{"compound": "AgAlS2", "space_group": "P3m1", "method": "r2SCAN+rVV10", "bulk modulus [GPa]": 88}
{"compound": "MgHf2N3", "space_group": "Cmmm", "method": "r²SCAN", "bulk modulus [GPa]": 247}
{"compound": "HfTi3NbN5", "space_group": "R3m", "method": "r²SCAN", "bulk modulus [GPa]": 290}
{"compound": "CaTiO2", "space_group": "P-6m2", "method": "r2SCAN+U", "bulk modulus [GPa]": 118}
{"compound": "Na2PdS2", "space_group": "Cmc21", "method": "GGA-PBEsol", "bulk modulus [GPa]": 42}
{"compound": "Ag4Sn", "space_group": "I4/m", "method": "r2SCAN+rVV10", "bulk modulus [GPa]": 101}
{"compound": "Hg3V2O6", "space_group": "P-1", "method": "r²SCAN", "bulk modulus [GPa]": 46}
{"compound": "Cs4HgGa12Sb6P4", "space_group": "I-43m", "method": "r²SCAN", "bulk modulus [GPa]": 52}